First-principles data

Within ωB97X-D3(BJ), gaseous MoCl5(OSiMe3)⁺ (doublet, cation of: pentachloro(trimethylsiloxo)molybdenum) (remark: the ion is at best metastable) is found to have a most positive spin population of an individual chlorine atom from Hirshfeld analysis of 0.55 and a Hirshfeld spin population of the OSiMe3 ligand of 0.00.